Calculated properties

formula & space group & method & result \\
\hline
La$_{2}$Pd$_{4}$CuAl$_{3}$ & P$\bar{4}$m2 & r2SCAN & reflectance (450 nm) 52 %; reflectance (550 nm) 54 %; reflectance (633 nm) 61 %; reflectance (650 nm) 63 % \\
La$_{9}$Co$_{2}$Sn$_{3}$ & P$\bar{3}$m1 & r2SCAN & bulk modulus 42 GPa \\